First-principles data

When an N atom (bonded to 2 Si at 1.73 to 1.78 Å and 1 Ga at 2.01 Å; 2.7 Å from the defect's centre; 1.4 Å into the amorphous Si3N4 from the interface at the metal face (0001) of Al0.25Ga0.75N) at interstitial H (charge -1; 0.9 Å into the amorphous Si3N4 from the interface at the metal face (0001) of Al0.25Ga0.75N) in a stack of Si3N4 on polar-face Al0.25Ga0.75N is calculated with hybrid DFT (HSE06) (remark: one small model of the interface; a bond of the stack has broken), the q_IAO(N) in the ground state is -1.04 e.

When an N atom (bonded to 4 Si at 1.76 to 1.98 Å; 1.9 Å from the defect's centre; 3.5 Å into the amorphous Si3N4 from the interface) at a Si dangling bond (backed by two N and one O) (charge +1; 1.9 Å into the amorphous Si3N4 from the interface) in a stack of SiO2-on-Si3N4 structure is calculated with hybrid DFT (HSE06) (remark: one small model of the interface), the q_IAO(N) in the ground state is -1.01 e.

We ran hybrid DFT (HSE06) on an N atom (bonded to 1 H at 1.00 Å and 3 Ga at 1.95 Å; bonded to the added H; 6.4 Å into the GaN from the interface at the N face (000-1) of GaN) at interstitial H (charge +1; 5.4 Å into the GaN from the interface at the N face (000-1) of GaN) in a stack of coherently strained Al0.25Ga0.75N on GaN(0001) (remark: one small model of the interface; the alloy is an ordered stand-in) and found that its q_IAO(N) in the ground state is -0.79 e.